Q: What does r²SCAN+rVV10 give for In single atom on freestanding graphene with a V6 hole (one C6 ring removed) edged by 6 substitutional N atoms (adsorbed state, 66-atom supercell of the sheet)?
A: The electron work function at the surface on the atom's side is 3.99 eV.

Task: estimate the r²SCAN+rVV10 result for a full inhibitor layer of pyridine (bound by pyridine → C5H4N* + ½ H2) on pristine Cu(111) (surface cell area 1.48 nm², 4.7 molecules nm⁻²) (remark: the full layer is unfavourable at 200 °C and 100 Pa).
Answer: work function (WF) 2.27 eV

Task: estimate the rev-vdW-DF2//r²SCAN+rVV10 result for F/Al(111) with 29.0 F atoms nm⁻² adsorbed on the originally clean surface (periodic surface cell, 0.83 nm² in area) (remark: a rebuilt layer, which a real surface needn't reach; r2SCAN+rVV10 missed its lab check on level shifts).
Answer: surface work function 4.13 eV and work function change relative to the unmodified surface -0.11 eV

Task: estimate the rev-vdW-DF2 result for an adsorbate layer of SiH on NbSi₂(101̄2) with Si termination (slab area 1.53 × 10⁻¹⁴ cm² per cell) (remark: the surface itself rearranges; at best metastable in rev-vdW-DF2).
Answer: surface work function at 15.0 adsorbates/nm² 4.40 eV and average net Bader charge on each adsorbate at 15.0 nm^-2 -0.09 e